Computed values

| Formula | Case | Functional | Remark | Isotropic ¹¹⁵In HFCC [MHz] | Principal value of A(¹¹⁵In) with the smallest magnitude [MHz] | Principal ¹¹⁵In hyperfine coupling constant of intermediate magnitude [MHz] | Principal value of A(¹¹⁵In) with the largest magnitude [MHz] |
|---|---|---|---|---|---|---|---|
| In-Zn-O in the amorphous phase (In:Zn at. ratio 2:1) | In atom (neighbours O at 2.02, 2.10 and 2.30 Å; H at 1.90 Å; nearest metal In at 3.06 Å; 1.77 Å from the defect) at an O vacancy holding one H (charge 0; as H on metal; the missing O was bonded to 3 In; nearest metals In at 1.8 Å, In at 2.3 Å, In at 2.3 Å, Zn at 3.1 Å and In at 3.5 Å) | LAK on r2SCAN geometries | not checked against measurements; a learned potential made the glass; it may ionize in a larger cell; the isotropic part lacks core polarization; this form is never the stable one in HSE06 | 792 | 723 | 734 | 920 |
| non-crystalline In–Ga–Zn oxide with [In]:[Ga]:[Zn] = 2:1:3 | In atom (neighbours O at 2.15, 2.16, 2.19 and 2.44 Å; nearest metal Zn at 3.03 Å; 1.8 Å from the defect) with the most spin in its sphere at an O vacancy with one H 3.0 Å away (charge 0; as H on metal; the missing O was bonded to 2 In and 2 Zn; the metals nearest to the vacant site are In at 1.8 Å, Zn at 2.1 Å, Zn at 2.1 Å, Zn at 2.5 Å and Zn at 3.4 Å) | HSE06 on r2SCAN geometries | not checked against measurements; a learned potential made the glass; the structure isn't a minimum in HSE06; this method's Ga and In couplings were 30 to 70% too small in two measured radicals; the isotropic part lacks core polarization; this form is never the stable one in HSE06 | 3265 | 3188 | 3192 | 3415 |